Crystal, Symmetry, Method, Result, experiment
MgSe2, P63/mmc, r2SCAN+rVV10, hole mass (in the ab plane) 0.87 m_e; hole mass (along c) 0.55 m_e, -
SrCrVO5, #15, r2SCAN+U, hole mass (along c) 1.4 m_e; hole mass (along b) 48 m_e, -
Sr2Cu2ZnO2Se2, I4/mmm, r2SCAN, hole mass (in the ab plane) 0.71 m_e; hole mass (along c) 33 m_e, -
SrLa2ZnO5, #140, r2SCAN, hole mass (in the ab plane) 1.6 m_e; hole mass (along c) 1.5 m_e, -
Rb3LaTb2Se6, C2/m, r2SCAN+rVV10, hole mass (along a) 0.62 m_e; hole mass (along b) 0.63 m_e; hole mass (normal to the ab plane) 3.5 m_e, -
BaGeB2Se6, #1, r2SCAN, hole mass (at 20° from [111]) 0.61 m_e; hole mass (at 17° from [1−11]) 2.1 m_e; hole mass (at 20° from [10−1]) 5.2 m_e, -
KPuBr6, #148, r2SCAN+rVV10, hole mass (in the ab plane) 8.4 m_e; hole mass (along c) 11 m_e, -
Se, P212121, r2SCAN+rVV10, hole mass (along a) 2.9 m_e; hole mass (along c) 4.1 m_e; hole mass (along b) 4.9 m_e, "Se (trigonal, P3121): hole mass = 1.4 m_e (density-of-states)"
Rb2PbZn2Se4, C2/m, r2SCAN+rVV10, hole mass (along b) 0.50 m_e; hole mass (at 6° from c) 1.0 m_e; hole mass (at 6° from the normal to the bc plane) 8.5 m_e, -
C26H34N2O4, P-1, r2SCAN+rVV10, hole mass (at 18° from b) 3.6 m_e; hole mass (at 16° from the normal to the bc plane) 7.7 m_e; hole mass (at 17° from the normal to the ab plane) 31 m_e, -
BaSe2O5, C2/c, r2SCAN+rVV10, hole mass (at 3° from the normal to the bc plane) 0.68 m_e; hole mass (along b) 2.7 m_e; hole mass (at 3° from c) 7.8 m_e, -
CeGaBr, #164, r2SCAN+rVV10, hole mass (in the ab plane) 2.6 m_e; hole mass (along c) 4.3 m_e, -
MgCr2O6, Amm2, r2SCAN+U, hole mass (along b) 3.6 m_e; hole mass (along a) 19 m_e, -
Rb2CuAgH4, #70, r2SCAN, hole mass (along a) 0.76 m_e; hole mass (along c) 2.7 m_e; hole mass (along b) 8.2 m_e, -
Na6WN4, #186, r2SCAN, hole mass (in the ab plane) 6.3 m_e; hole mass (along c) 8.3 m_e, -
C10H22Cl2CuN2, #5, r2SCAN+rVV10, hole mass (along b) 5.4 m_e, -
GaPaV2O8, #65, r2SCAN, hole mass (along c) 3.4 m_e, -
NH4PO2N2H4, #14, r2SCAN+rVV10, hole mass (at 19° from a) 4.4 m_e; hole mass (at 19° from the normal to the ab plane) 6.0 m_e; hole mass (along b) 20 m_e, -
CeNbO4Cl, #12, r2SCAN, hole mass (along c) 0.73 m_e, -
C24H22Cu2I2N4, #2, r2SCAN+rVV10, hole mass (at 8° from [01−1]) 8.4 m_e; hole mass (at 14° from [111]) 30 m_e, -
BiSI, #11, r2SCAN+rVV10, hole mass (at 3° from [101]) 0.83 m_e; hole mass (along b) 1.9 m_e; hole mass (at 8° from [10−1]) 2.8 m_e, -
Ag2Pb2NpO6, C2/m, r2SCAN, hole mass (at 7° from c) 38 m_e, -
Rb3VO3Se, R3c, r2SCAN+rVV10, hole mass (in the ab plane) 11 m_e; hole mass (along c) 24 m_e, -
KTlTiF6, P312, r2SCAN, hole mass (in the ab plane) 1.6 m_e; hole mass (along c) 1.5 m_e, -